DFT results

r²SCAN on HSE06 geometries run on monoclinic HfO2 in P2_1/c, defect pair of substitutional Sc on the Hf site and substitutional Y on the Hf site, charge -1, spin 1/2, about C1 symmetry, nucleus: O with 2 Hf at 2.03 to 2.12 Å and 1 Sc at 2.06 Å, 2.8 Å from the atom with the most spin (remark: this charge is never the stable one; in a test radical the isotropic part was over 25% off the all-electron value) finished: isotropic hyperfine parameter a for ¹⁷O = -11.4 MHz, anisotropic ¹⁷O hyperfine coupling constant b (A∥ = a + 2b) = -11.2 MHz